{"compound": "m-zirconia", "system": "Zr-site Ru (Ru_Zr), charge 0, spin 1, about C1 symmetry, nucleus: Zr with 7 O at 2.06 to 2.30 Å, 3.34 Å from the atom with the most spin", "method": "PBEsol on HSE06 geometries", "remark": "not checked against measurements", "quadrupole coupling eQVzz/h of ⁹¹Zr [MHz]": -26.4}